r2SCAN meta-GGA predicts that a neutral Ir-on-Ge antisite (site 3 of 3) in Ir5Ge7 (I4mm, #107) (36-atom cell) has a mean outward NN displacement Δr around the defect of 0.131 Å and a maximum displacement of a host atom from its unrelaxed position of 0.261 Å. SOGGA gives CuW4Ta5 (110) (P4/mmm, #123) (4.5 Å film) a DOS near E_F (about ±0.2 eV) of 1.153 states/eV per atom.